At the HSE06 level, the (110) surface of Cs₂TlMnCl₆ [Fm3̄m, cubic] (7.5 Å slab) (remark: doubtful: it includes the strain energy of another functional's geometry) shows a surface formation energy of 0.12 J m-2.
At the PBEsol level, a neutral Nb vacancy (next to 3 Mo, 6 Nb, 1 Ta and 4 W) in TaNb3W3Mo [R3m] (32-atom cell) shows a near-Fermi-level density of states (DOS, window half-width ≈ 0.4 eV) of 0.757 states/eV per atom.
According to BEEF-vdW, Au₃Te₆BrCl₂ [P1, triclinic] has a V/N of 31.4 Å³/atom.
At the HSEsol level, Li₂HfBr₆ [P3̄1m, trigonal] shows a calculated electronic band gap of 4.40 eV.